compound	symmetry	functional	remark	net magnetic moment μ [μB/atom]
CoIr₂S₅	C2/c	r²SCAN+rVV10	-	0.12
Mg4Sc3Ti5S16	R-3m	r2SCAN meta-GGA	the magnetic order is undecided	0.18